## Nb (Im-3m)
optB88-vdW results
bulk modulus B_0: 177 GPa
observed: bulk modulus 163.78 GPa (298 K)

## TaCoW2 intermetallic (F-43m, no. 216)
SevenNet-0 (machine-learned potential) results
remark: not the ground state
bulk modulus B_0: 284 GPa

## AuCuSn2 intermetallic (P-3m1, no. 164)
PET-OMAD-S (machine-learned potential) results
bulk modulus B_0: 85 GPa

## Ba3In2O5Cl2 (I4/mmm)
DFT-PBEsol results
bulk modulus B_0: 73 GPa